formula, system, theory, remark, result
near-interface V_C at the polar faces of 4H-SiC under nitrided SiO2, "1.3 Å into the 4H-SiC from interface 1, the Si face, (0001), of 4H-SiC against nitrided SiO2, at a site bonded to 4 Si", DFT-HSE06, one site in one model; the defect moves or rebonds away from this site; this method missed its lab check, effective U for charge state +1 0.28 eV; effective U for charge state 0 0.91 eV
oxygen vacancy near the HfO2/Ge(001) interface, "0.4 Å into the amorphous HfO2 from interface 1, the upper (001) face of Ge against HfO2, at a site bonded to 2 Ge + 1 Hf", TASK, one site in one model; a nearby site is lower; a lower state of another sort isn't counted; includes a wider rearrangement of the stack; the carrier is trapped on other atoms nearby; a lower structure may be missing; a broken-symmetry spin state; the same calculation in HSE06 missed its lab check, effective U for charge state +1 -0.32 eV
substitutional N on the Si site near the Si(001) surface covered with SiO2, "depth 1.4 Å in Si (interface 2), site coordinated by 4 Si", TASK, one site in one model; the same calculation in HSE06 missed its lab check, effective U for charge state 0 0.89 eV
interstitial H near the interfaces of the Hf0.5Zr0.5O2/SiO2 stack on Si(001), "1.3 Å inside amorphous SiO2 from interface 1 between SiO2 and the upper (001) surface of Si, coordinated by 1 Si (q = +1) or 1 Si (q = -1)", TASK, one site in one model; its rebonding leaves an atom further out short of a bond; not converged with the cell's size; its depth differs with its charge; the same calculation in HSE06 missed its lab check, effective U for charge state 0 0.10 eV